GeIn<sub>3</sub>SbS<sub>7</sub> (P3m1)
functional: vdW-DF-cx
hole conductivity effective mass (directional harmonic mean): 0.752 mₑ

NbTaP<sub>2</sub> (Imm2)
functional: r²SCAN
bulk elastic modulus: 204 GPa